DFT results

| compound | symmetry | system | theory | remark | strain energy [meV/atom] | average in-plane stress (σ_xx + σ_yy)/2 (tensile > 0) [GPa] |
|---|---|---|---|---|---|---|
| Cu2TlSe2O10 | C2/m | ε_biax = +3% in the (001) plane | GGA-PBEsol | doubtful | 2.346 | 1.148 |